{"compound": "Hg2Zn3S5", "space_group": "R3m", "method": "DFT (r2SCAN)", "formation enthalpy [eV atom⁻¹]": -0.65}
{"compound": "Cu3AsTe4", "space_group": "I-42m", "method": "DFT (r2SCAN)", "formation enthalpy [eV atom⁻¹]": -0.07}